Simulation summary

## hydroxylated monoclinic HfO2(-111), with 2.3 terminal OH and 2.3 bridging OH per nm², surface Hf atom (bonded to 6 O, and to C of the adsorbate; 1.5 Å below the adsorbate-free surface's top heavy atom) beside intact adsorbed InMe3, coverage 0.76 per nm²
PBEsol ΔSCF on r²SCAN+rVV10 geometries results
remark: its lab check passed, but had no case like this; less sure for a transition metal in a compound
hafnium 4f7/2 core-electron binding energy shift (ΔCEBE) from the same level in the substrate: -0.04 eV